Calculated properties

Cs3NbO8 (cesium niobium oxide) (I-42m, tetragonal) | r2SCAN+D3(BJ) | mean electron effective mass: 2.06 m_e
Ag3SiP7 (P2_1/m, monoclinic) | DFT-PBEsol (remark: doubtful: the gap is so narrow that the bands may be inverted) | mean electron effective mass: 0.31 m_e
HgZn5Te6 (mercury zinc telluride) (Pm, monoclinic) | DFT (LDA) | mean electron effective mass: 0.06 m_e
barium aluminum tantalate (P4/mmm, tetragonal) | vdW-DF-C09 | mean electron effective mass: 0.40 m_e
Mg3Zn2CdS3Se3 (P31m), -2.4% uniaxial strain along [0001] | DFT-PBEsol | mean electron effective mass: 0.15 m_e
Pb2HfTiO6 (R3m) | DFT-PBEsol | mean electron effective mass: 1.18 m_e
B4N3P (Amm2, orthorhombic) | vdW-DF-cx | mean electron effective mass: 0.83 m_e
2H-tungsten diselenide, ε_biax = +1.5% in the (0001) plane | GFN1-xTB (tight binding) | mean electron effective mass: 0.67 m_e
ZnSn2GeO4 (Cm) | rev-vdW-DF2 | mean electron effective mass: 0.90 m_e
Sr2AlNbO6 (P4/mmm) | DFT-PBEsol (remark: doubtful) | mean electron effective mass: 0.40 m_e
PbMgI4 (lead magnesium iodide) (R-3m, rhombohedral) | rev-vdW-DF2 | mean electron effective mass: 0.68 m_e
MgCd2Zn3O6 (magnesium cadmium zinc oxide) (P3m1, trigonal), ε_biax = +2% in the (0001) plane | DFT-PBE | mean electron effective mass: 0.13 m_e
ZrSi3C4 (P3m1, trigonal) | GFN1-xTB (tight binding) (remark: doubtful) | mean electron effective mass: 2.29 m_e
ordered Ba0.5Sr0.5O2 (I422, tetragonal) | PBEsol+D3 | mean electron effective mass: 0.58 m_e
ScInGaN3 (P3m1), -0.8% biaxial strain in the (10-10) plane | WC (remark: doubtful) | mean electron effective mass: 0.37 m_e
HfZrTi2O8 (Pmmm), +2% biaxial strain in the (001) plane, other dimensions held | DFT-PBE | mean electron effective mass: 1.06 m_e
CdPbO2 (cadmium lead oxide) (P4mm, tetragonal) | r2SCAN+rVV10 | mean electron effective mass: 0.60 m_e
YScGaN3 (yttrium scandium gallium nitride) (C2/m, monoclinic), at the lattice parameters of YScAlN3 | DFT (r2SCAN) | mean electron effective mass: 0.37 m_e
GeC3O8 (C2, monoclinic) | DFT-PBEsol | mean electron effective mass: 0.87 m_e
ordered MoS1.5Se0.5 (P-3m1, trigonal), ε_biax = +2% in the (0001) plane | DFT (LDA) (remark: doubtful) | mean electron effective mass: 0.75 m_e
YIn4N5 (I4/m), -1.5% biaxial strain in the (001) plane | DFT-PBEsol | mean electron effective mass: 0.13 m_e
wolframite indium tantalate (P2/c, monoclinic) | DFT-PBE | mean electron effective mass: 1.05 m_e
stannic chloride (P2/c, monoclinic) | PBE+D3(BJ) | mean electron effective mass: 0.76 m_e
Li2SnWO6 (P4/m) | LAK (remark: doubtful) | mean electron effective mass: 0.93 m_e